First-principles data

| compound | space group | theory | average volume per atom [Å3/atom] |
|---|---|---|---|
| CoCu5 | C2/m | EAM (force field) | 11.7 |